First-principles data

## TiN(001)–monoclinic HfO2(010)–TiN(001) sandwich structure, O atom (bonded to 1 Ti at 1.79 Å and 1 Hf at 1.99 Å with an angle of 148°; bonded to the added Ti; 4.2 Å into the monoclinic HfO2(010) from the electrode's outer plane) at Ti on Hf's site (3.3 Å into the monoclinic HfO2(010) from the electrode's outer plane) in a stack
r2SCAN results
remark: one small model of the interface; the stack has a lower, rebuilt form; includes a wider rearrangement of the stack
Bader partial charge q of oxygen (ground state): -1.22 e
increase in electron population on the core-hole atom from states within about 1 eV of the Fermi energy: 0.01

## Si3N4 (amorphous, 4.3 NH2 + 4.3 NH per nm²), O atom (bonded to Ru, and to N of the surface) of intact adsorbed RuO4, coverage = 0.86/nm2
r2SCAN on r2SCAN+rVV10 geometries results
remark: one small patch, and a learned potential made the glass; the surface is metastable, as it has a lower form; a bond of the surface opens; less sure, as electrons probably drifted into a level that the hole pulls down
QTAIM charge of O in the presence of the core hole, including the hole's charge: -0.41 e
Bader electrons gained by the adsorbate upon core-hole creation (overestimates the charge transfer): 0.54

## InGaZnO4 (space group P2/m, No. 10), point defect N_O, ordered Ga/Zn rows, defect charge -1, site: O, nearest neighbors: 2 × Ga at 1.90 Å, 2 × Zn at 1.99–2.34 Å
r2SCAN results
atoms-in-molecules (AIM) charge of one oxygen atom 3.1 Å from the defect's center: -1.28 e
average partial charge from Bader analysis of 2 oxygen atoms 3.2 Å away from the defect center: -1.31 e
average partial charge from Bader analysis of 2 oxygen atoms 3.3 Å away from the defect center: -1.31 e
atoms-in-molecules (AIM) charge of one oxygen atom 3.4 Å from the defect's center: -1.31 e
atoms-in-molecules (AIM) charge of one gallium atom 3.9 Å from the defect's center: 1.93 e

## m-HfO2, S_O-F_i complex, defect charge +1, O site with CN = 3, host d(O–Hf) = 2.04–2.14 Å
r2SCAN results
atoms-in-molecules (AIM) charge of one oxygen atom 2.7 Å from the defect's center: -1.36 e
atoms-in-molecules (AIM) charge of one oxygen atom 3.0 Å from the defect's center: -1.28 e
atoms-in-molecules (AIM) charge of one oxygen atom 3.2 Å from the defect's center: -1.32 e
atoms-in-molecules (AIM) charge of one oxygen atom 3.4 Å from the defect's center: -1.27 e
atoms-in-molecules (AIM) charge of one hafnium atom 3.4 Å from the defect's center: 2.62 e
atoms-in-molecules (AIM) charge of one oxygen atom 3.6 Å from the defect's center: -1.34 e

## alpha-quartz SiO2(0001) bearing 9.7 geminal silanol groups per square nanometer, surface O atom (bonded to H, and to C of the adsorbate; accepting an H bond from O, donating an H bond to O; 0.6 Å above the adsorbate-free surface's top heavy atom) beside reacted CH2 (turned into CH3O (with OH from the slab, on Si)), coverage = 0.70/nm2
r2SCAN on r2SCAN+rVV10 geometries results
remark: other products may be lower
ground-state partial charge on O from Bader analysis: -1.22 e
QTAIM charge of O in the presence of the core hole, including the hole's charge: -0.74 e

## hydroxyl-terminated wurtzite ZnO(0001) with bridging OH at a surface density of 5.6 nm⁻², surface O atom (bonded to H and Zn, and to Al of the adsorbate; donating an H bond to O; 0.6 Å above the adsorbate-free surface's top heavy atom; one of 2 alike) beside reacted AlMe2Cl (split into C2H6Al (on O) and Cl (on Zn)), coverage = 0.92/nm2
r2SCAN on r2SCAN+rVV10 geometries results
remark: the slab has an unscreened polarization field; other products may be lower
ground-state partial charge on O from Bader analysis: -1.46 e
QTAIM charge of O in the presence of the core hole, including the hole's charge: -0.94 e
max–min spread in initial-state O 1s chemical shifts among like atoms: 0.13 eV

## α-Al2O3 (0001) (hydroxylated, bridging OH: 15.3 nm⁻²), O atom (in C6H17HfN2O; bonded to H and Hf; accepting an H bond from O) of the adsorbed product of the step O-Hf(NEtMe)3* + H2O → O-Hf(NEtMe)2(OH)* + HNEtMe (earlier: Hf(NEtMe)4 binds at O-H and loses NEtMe as HNEtMe), coverage = 0.73/nm2
r2SCAN on r2SCAN+rVV10 geometries results
remark: the product may have lower forms
ground-state partial charge on O from Bader analysis: -1.31 e
QTAIM charge of O in the presence of the core hole, including the hole's charge: -0.79 e
Bader electrons gained by the adsorbate upon core-hole creation (overestimates the charge transfer): 0.16

## bare Si(100), with buckled dimers (p(2×2)), O atom (bonded to C; 4.3 Å above the adsorbate-free surface's top heavy atom; one of 3 alike) of intact adsorbed W(CO)6, coverage 0.85 per nm²
r2SCAN on r2SCAN+rVV10 geometries results
remark: at best metastable, as a reacted form is lower; less sure, as electrons probably drifted into a level that the hole pulls down
QTAIM charge of O in the presence of the core hole, including the hole's charge: -0.68 e
Bader electrons gained by the adsorbate upon core-hole creation (overestimates the charge transfer): 0.24